Computed values

crystal, space group, system, method, V/N [Å³/atom]
Al₂MoTi₃, P-3m1, -1.5% [0001] uniaxial strain, PET-OMAD-S (machine-learned potential), 15.5
Al₁₂NbTa₃, Im-3m, -, SevenNet-0 (machine-learned potential), 16.0
Ir₂B₃, P6₃/mmc, -, r2SCAN, 10.2
CoZrGe, Pnma, +2% [010] uniaxial strain, HSE06, 15.3